Simulation summary

optB88-vdW+U+SOC predicts that Pt₂NdSiGe in I4mm, no. 107 has a magnetic moment per atom of 0.61 μB per atom.